Computed values

At the PBEsol ΔSCF on r2SCAN+rVV10 geometries level, a surface Hf atom (bonded to 6 O, and to Cl of the adsorbate; 1.9 Å below the adsorbate-free surface's top heavy atom) beside intact adsorbed HCl on hydroxylated monoclinic HfO2(-111), with 2.3 terminal OH and 2.3 bridging OH per nm² (coverage 0.76 per nm²) (remark: its lab check passed, but had no case like this; its calibration, in a metal, may not carry over; at best metastable, as a reacted form is lower; less sure for a transition metal in a compound) shows an E_B(Hf 4f7/2) (adsorbate-free surface E_vac = 0, calibrated to one experimental line) of 21.19 eV.